| compound | symmetry | theory | electron effective mass [m_e] |
|---|---|---|---|
| AgFrF6 | R-3m | r2SCAN | 3.50 |